Calculated properties

| Crystal | Symmetry | Theory | Number of 3d electrons per vanadium atom in filled states | Occupied V 3d band center relative to the Fermi level [eV] | Number of 3d electrons per iron atom in filled states | Occupied Fe 3d band center relative to the Fermi level [eV] | Number of 5d electrons per platinum atom in filled states | Occupied Pt 5d band center relative to the Fermi level [eV] |
|---|---|---|---|---|---|---|---|---|
| tetragonal V₂FePt₉ | P4/mmm, #123 | r²SCAN | 3.7 | -2.40 | 6.3 | -4.32 | 9.0 | -3.86 |